Formula, Space group, System, Method, Remark, Result
"InGaZnO₄ (amorphous, surface OH: 6.9 nm⁻²)", -, "band of the bend of OH bonded to Ga and In (the higher in wavenumber of 2 such; one mode per cell) at the reacting site after the step O-GaMe2* + H2O → O-GaMe(OH)* + CH4 (earlier: GaMe3 binds at O-H and loses Me as CH4), 1.2 nm² cell", rev-vdW-DF2, "not checked against measurements; one small patch, and a learned potential made the glass; the product may have lower forms", surface-normal component of the infrared intensity per cell 7.4 km/mol
dissociation step *HCOOH → *HCO + *OH on O/Mo(110) with 6.2 O atoms per nm² already on the surface, -, 1.12 nm² cell, optB88-vdW//rev-vdW-DF2, not checked against measurements, "reaction energy relative to isolated adsorbed species, without coadsorbate interactions -1.31 eV"
anatase TiO₂, #141, "Mn-on-Ti substitution, charge +1, spin 2, about Cs symmetry, nucleus: O with 1 Mn at 1.88 Å and 2 Ti at 1.95 Å, 1.88 Å from the atom with the most spin", PBEsol on HSE06 geometries, "a lower, rearranged state exists; a state with opposed spins is lower; the ground state is unsure; not a gapped ground state in this method", "isotropic hyperfine interaction with the oxygen-17 nucleus 0.20 MHz; axial component of the ¹⁷O hyperfine tensor, (A∥ − A_iso)/2 2.00 MHz; oxygen-17 quadrupole coupling constant (QCC) 2.36 MHz; atomic spin population (Voronoi partitioning) 0.029 electrons"
aqueous complexation of the [Ru(C₂H₄NO₂)₂(H₂O)₂]⁺ cation by the C₂H₄NO₂⁻ anion to produce [Ru(C₂H₄NO₂)₃] + 2 H₂O, -, "ligand, in any protonation state: glycinate", ωB97M-V/SMD//B3LYP-D4 with no outer waters, this method missed its lab check; the method's mean absolute error on like measurements is 9.3 log units, common logarithm of the equilibrium binding constant at 25 °C 19.2; Δ_rG° at 25 °C -109.6 kJ mol⁻¹
clean (101̄0)-oriented AlN surface, -, "F atom (bonded to B, and to Al of the surface; one of 2 alike) of intact adsorbed BF3, coverage 1.08 per nm²", r2SCAN ΔSCF on r2SCAN+rVV10 geometries, "not checked against measurements; at best metastable, as a reacted form is lower; a bond of the surface opens", F 1s XPS chemical shift referenced to the F atom bonded to B in the free BF₃ molecule -2.79 eV; initial-state term of ΔE_B(F 1s) relative to F attached to B in BF₃ gas -0.43 eV; screening contribution to the F 1s binding energy shift with respect to F bound to B in gaseous BF₃ -2.36 eV
near-surface outward diffusion of atomic F in the Si-terminated ZrSi₂(021) slab, -, "axes c < a < b, the most weakly bound atom of an adsorbed layer of 4.9 F atoms/nm² (3 per cell), with the others left on the surface, from its most stable site 2.58 to 5.16 Å deep to that up to 2.58 Å deep", BEEF-vdW + harmonic transition-state theory on rescaled rev-vdW-DF2 geometries and vibrations, not checked against measurements; the saddle leads to a state with another adatom moved, common logarithm of the first-order rate constant (s⁻¹) at 200 °C 8.2; common logarithm of the first-order rate constant (s⁻¹) at 300 °C 9.0; common logarithm of the first-order rate constant (s⁻¹) at 400 °C 9.6
alpha-quartz SiO₂, -, "P–B complex (P_{Si}–B_{Si}), net spin 0 μB at charge 0 and 1 μB at charge -1, in a metastable form at charge 0", r2SCAN meta-GGA, one charge is never the lowest (negative U), "generalized coordinate change ΔQ, charge states 0/-1 4.46 amu^½ Å; maximum displacement of any atom between the q = 0 and q = -1 geometries 0.56 Å"
zinc-blende ZnS, #216, W-on-Zn substitution, r2SCAN with HSE06 band edges, "spin-orbit coupling matters here, and is left out; less sure for a partly filled d or f shell; a charge may not be stable; an unsure finite-size correction; the host's gap may be too narrow", (3+/2+) level relative to the valence band maximum 0.01 eV; (3+/2+) level's depth below the conduction band minimum 3.36 eV
Cu, #225, "A-step kink (close-packed edge, square microfacet) on (111) terraces, unreconstructed, from the vicinal (9 7 13) surface with kinks 6.3 Å apart and terraces 8.5 Å wide", RPBE on rescaled PBEsol geometries, the same calculation in r2SCAN+rVV10 missed its lab check, inverse linear density of thermal kinks estimated at 25 °C with no kink–kink interaction 11 nm
product complex for the gas-phase ligand-exchange reaction TaHBr₄ + AlH₃ → TaH₂Br₃ + AlH₂Br, -, singlet, ωB97X-D3(BJ), -, scissile Ta–Br bond distance 4.34 Å; Mayer bond index of the Ta-Br bond that the reaction cleaves 0.00; scissile Al–H bond distance 1.71 Å; Mayer bond index of the Al-H bond that the reaction cleaves 0.41; separation of the tantalum and hydrogen atoms between which the reaction forms a bond 1.87 Å; bond order (Mayer) of the Ta–H bond formed on going from reactants to products 0.51
HI* decomposition into H* and I* on the Si-terminated (101̄2) surface of NbSi₂ precovered with 7.8 F atoms per nm², -, 1.53 nm² cell, rev-vdW-DF2, "this method missed its lab check on clean surfaces' barriers; the layer has a lower arrangement that the search missed; the barrier may be too high, as the path starts above the reactants' lowest state; the surface itself rearranges; counts from the reactant's rearranged layer; the top may be too high, as its layer is in a higher form than the reactant's; any barrier to entering the layer is left out", transition-state energy relative to the gas-phase reactant 0.23 eV
monoclinic HfO₂, #14, "Si–Si complex (Si_{Hf}–Si_{Hf}), net spin 1 μB at charge +1 and 0 μB at charge 0", r2SCAN meta-GGA, such energies were too low in their lab check, vertical photoluminescence energy for electron capture at charge +1 2.82 eV
amorphous In-Ga-Zn-O (In:Ga:Zn = 5:1:6), -, "Zn atom (bonded to 4 O; 3.71 Å from the defect) at an O vacancy (charge 0; the missing O was bonded to 2 In and 1 Ga; nearest metals In at 1.6 Å, Ga at 1.7 Å, In at 2.4 Å, Zn at 3.3 Å and In at 3.6 Å)", HSE06 on r2SCAN geometries, such values missed their lab check; a learned potential made the glass; it may ionize in a larger cell, QCC C_Q for Zn-67 20.1 MHz
"hydroxylated α-Al₂O₃(0001), with 15.3 bridging OH per nm²", -, "reaction O-Ta(NMe2)4* + H2O → O-Ta(NMe2)3(OH)* + HNMe2 (co-reactant's ligand exchange; following O-H* + Ta(NMe2)5 → O-Ta(NMe2)4* + HNMe2; the grafted Ta is bonded to one O of the surface), 1.37 nm² cell", r2SCAN+rVV10, charges from the smooth valence density, net charge on the reacting Ta atom from Bader analysis of the transition state 2.74 e; net charge on the reacting N atom from Bader analysis of the transition state -1.27 e; net charge on the reacting O atom from Bader analysis of the transition state -1.34 e; net charge on the reacting H atom from Bader analysis of the transition state 0.64 e
polar Pca2₁ Hf₀.₅Zr₀.₅O₂ with cation-site Al and anion-site H fractions of 3.12% and 1.56% respectively, -, "stress-free, one quasi-random Zr16Hf15AlO63H cell, single domain, axis 1 the long one and 3 along the polarization as counted from fluorite", GGA-PBEsol, not checked against measurements, elastic stiffness coefficient c11 (Voigt notation) 365 GPa; elastic stiffness coefficient c22 (Voigt notation) 377 GPa; elastic stiffness coefficient c33 (Voigt notation) 365 GPa; elastic stiffness coefficient c23 (Voigt notation) 126 GPa; elastic stiffness coefficient c13 (Voigt notation) 112 GPa; elastic stiffness coefficient c12 (Voigt notation) 144 GPa
"AlH(CH₃) on Al-precovered (17.2 nm⁻²), Al-terminated Al₃Ta(110)", -, 1.4 nm² cell, rev-vdW-DF2, -, net adsorbate charge (Bader partitioning of the electron density) -0.30 e; work function shift upon adsorption -0.05 eV; highest unscaled harmonic adsorbate frequency ω_max 3018 cm⁻¹
substitutional Au on the Ti site in amorphous Ti₃₅Al₁₅N₅₀, -, mean over sites, RPBE on r2SCAN geometries, not checked against measurements; a learned potential made the glass; sites were chosen for an easy hop of the host's atom, hopping barrier to a neighbouring vacant Ti site 0.62 eV
Y atom inserted into amorphous Cu₅₀Ta₅₀, -, "relaxed from the largest voids, mean over sites", r2SCAN meta-GGA, not checked against measurements; a learned potential made the glass; other atoms move most in some hops, solution energy at the easiest hop's saddle against bulk Y 2.69 eV
layered hexagonal (held flat) GaN with Zn on 8.33% of the cation sites and Si on 8.33% of the cation sites, -, "clamped to the wurtzite phase's (0001) plane at +2% biaxial strain, one quasi-random Ga40Zn4Si4N48 cell", r2SCAN meta-GGA, not checked against measurements, a-axis length 3.233 Å; c lattice parameter 4.853 Å
IrAl, Pm-3m, "K migration by the vacancy mechanism, on Ir's site, paired with a vacancy of Ir", r2SCAN meta-GGA, -, q_Bader(K) at the transition state 0.43 e; μ(K) at the transition state 0 μB; V_rel (saddle point) 15.1 Å3; shortest K–Al separation in the transition-state geometry 2.61 Å; shortest K–Ir separation in the transition-state geometry 2.99 Å
Al(CH3)3 adsorbed on Al-terminated θ-CuAl2(001) precovered with 3.8 (Cp) per nm², -, 1.83 nm² cell, r2SCAN+rVV10//rev-vdW-DF2, the same calculation in rev-vdW-DF2 missed its lab check on clean surfaces; the surface itself rearranges; the search may have missed a lower arrangement of the layer, adsorption energy (negative values indicate binding) -0.93 eV
initially clean Si(100)-p(2×2) buckled-dimer surface with F at a coverage of 13.5 × 10¹⁴ cm⁻², -, "one impact of a neutral 25 eV Kr atom, incident along the normal, on a line that passes 0.72 Å from F 1.0 Å above the top and 1.81 Å from Si 0.2 Å below the top, slab at 0 K, depths below the host's highest atom, negative above it", r2SCAN molecular dynamics, "one trajectory, not a mean", distance of the incident particle from the nearest target atom 1.3 fs into the simulation 3.38 Å; distance of the incident particle from the nearest target atom 9.8 fs into the simulation 2.75 Å; distance of the incident particle from the nearest target atom 18.5 fs into the simulation 2.16 Å; distance of the incident particle from the nearest target atom 27.7 fs into the simulation 1.79 Å; distance of the incident particle from the nearest target atom 29.8 fs into the simulation 1.78 Å; distance of the incident particle from the nearest target atom 40.2 fs into the simulation 1.96 Å
the aqueous oxidation of the Al-P bond of AlCl2(H2O)-PH2 (a cluster model of AlP) by Br2, -, "3 further explicit waters, etchant at 1 mol/L, multistep oxidation", r2SCAN-D4/SMD//B3LYP-D4, this method missed its lab check; includes the metal's uptake of water; the metal may hold too few waters, "ΔG_RC relative to isolated reactants (T = 25 °C) -12.2 kJ mol⁻¹; Gibbs energy of the intermediate relative to the separated reactants (with the bond whole and no new group other than water on the metal after the oxidant has split, 25 °C) -250.9 kJ/mol; ΔG‡(TS2) with respect to the separated reactants for Al–P bond scission at 25 °C -245.3 kJ mol⁻¹; free energy of the product complex with respect to the isolated reactants at 25 °C -273.9 kJ mol⁻¹"
MgZn₃Se₄, #215, "Bi-on-Zn substitution, an ordered alloy", HSE06 hybrid DFT, -, Bi–Se nearest-neighbour bond length for charge +2 2.71 Å; displacement of Bi from the lattice site in charge state +2 0.01 Å; Bi–Se nearest-neighbour bond length for charge +1 2.78 Å; displacement of Bi from the lattice site in charge state +1 0.00 Å; Bi–Se nearest-neighbour bond length for charge 0 2.79 Å; displacement of Bi from the lattice site in charge state 0 0.69 Å
interstitial H defect in the near-interface region of an amorphous HfO₂/monolayer WS₂ stack, -, "6.0 Å into the amorphous HfO2 from interface 1, bonded to 1 O at charge +1, bonded to 2 Hf at charge -1", HSE06+D3(BJ), one site in one model; a metastable level; this method missed its lab check; includes rebonding, "offset ΔQ of the potential energy minima in the configuration coordinate diagram, 0/-1 8.8 amu^½ Å"
F_O in amorphous In-Ga-Zn-O (In:Ga:Zn = 2:3:1), -, mean over 3 sites with 2 In + 2 Ga around the replaced O, HSE06 hybrid DFT, "a learned potential made the glass; not checked against measurements; some of the neutral vacancies are shallow in r2SCAN, and may ionise in a larger cell", "Fermi level, counted upwards from the conduction band minimum, at which the ion takes two electrons and parts into a neutral O vacancy and a distant ion (charge +1) 0.62 eV"
beta-Si3N4, P63/m, "C on N's site next to a vacancy of N, on the N site with 3 Si neighbours at a mean 1.73 Å and the N site with 3 Si neighbours at a mean 1.74 Å, net spin 0 μB at charge +2 and 1 μB at charge +1, in a metastable form at charge +1", r2SCAN + one-dimensional multiphonon theory with HSE06 coupling, "one charge is never the lowest (negative U); such values missed their lab check badly, and real capture can be far faster", "direct multiphonon hole capture cross-section at 300 K, charge state +1 3.5e-20 cm²"
wurtzite ZnO, #186, "S–Na complex (S_{O}–Na_{Zn}), charge +1, C1 symmetry, atom: the defect's S, with 1 O, 2 Zn and 1 Na as neighbours", r2SCAN meta-GGA, -, highest single-atom vibrational wavenumber with all other atoms frozen 395 cm⁻¹; Einstein wavenumber along the intermediate principal axis (all other atoms fixed) 309 cm⁻¹; lowest vibrational wavenumber from the single-atom partial Hessian (all other atoms frozen) 271 cm⁻¹
reaction Co(acac)2* → Co(CH3C(O)CHC(CH2)O)(acac)* + H* on Si-terminated CoSi2(111) precovered with 5.4 Cl per nm², -, "1.49 nm² cell, acac: acetylacetonate", harmonic transition-state theory on rev-vdW-DF2, "this method missed its lab check on clean surfaces' barriers; may be too fast, as any rise to the separated fragments isn't counted", log10(k_f/s⁻¹) at 200 °C 4.0; log10(k_f/s⁻¹) at 300 °C 5.3; log10(k_f/s⁻¹) at 400 °C 6.2; log10 of the unblocked reaction probability per gas-surface encounter at 300 °C (no blocking by the layer) 0.0
"TiN/AlN/TiN stack in short circuit ((0001)-oriented wurtzite film, Ti-terminated (111) electrodes)", -, "8 cation planes thick, rock-salt TiN strained to fit the film, abrupt single-domain model, with 1/3 N removed for each outermost cation at its top interface, polarized toward the top interface", r2SCAN+rVV10, not checked against measurements; sensitive to spin, "through-thickness electric field in the film (positive along P, negative against it) -1.2 MV/cm"
amorphous In-Ga-Zn oxide (In:Ga:Zn = 1:3:6), -, "O atom (bonded to 1 Ga and 2 Zn; to 1 Ga and 3 Zn without the defect; 3.00 Å from the defect) at interstitial H (charge -1; as a hydroxyl; nearest metals Zn at 2.2 Å, Zn at 2.4 Å, Ga at 2.4 Å, Zn at 2.7 Å and Zn at 2.8 Å)", r2SCAN meta-GGA, "not checked against measurements; a learned potential made the glass; metals trap two of the electrons, and in HSE06 such forms are almost never as stable as charge +1; includes a lasting rearrangement of the glass; without the cell's charged background, about 0.2 eV higher per unit of positive charge; with the core hole its sign may differ", "O 1s binding energy shift in the initial-state approximation, relative to the O mean in the pristine film -0.45 eV; O 1s binding energy shift in the initial-state approximation, relative to the same atom without the defect -0.17 eV"
Si-N bond-breaking reaction in wet etching of silicon nitride by aqueous H₃PO₄ plus H₃O⁺ (cluster model Si(NH₂)₃-NH₂), -, "3 further explicit waters, etchant at 1 mol/L, its parts already together, associative path", ωB97M-V/SMD//B3LYP-D4, this method missed its lab check, "ΔE‡_el (separated reactants → TS1, Si-O bond formation) -104.3 kJ mol⁻¹; electronic energy of the addition intermediate Int2 relative to the separated-reactant asymptote -151.8 kJ mol⁻¹"